Calculated properties

1. SnNbSe4 (C2/m, monoclinic): r2SCAN+rVV10 ρ_calc 5.735 g cm⁻³, ⟨dNN⟩ 2.628 angstrom, a-axis length 12.57 angstrom, b 3.660 angstrom, lattice parameter c 6.723 angstrom, ∠(a, c) of the conventional cell 98.98 °
2. FeCoF6 (R-3, rhombohedral): r2SCAN ρ_calc 3.811 g cm⁻³, ⟨dNN⟩ 1.911 angstrom, a-axis length 5.131 angstrom, lattice parameter c 13.12 angstrom, mean Fe-site bond distance (CN = 6) 1.918 angstrom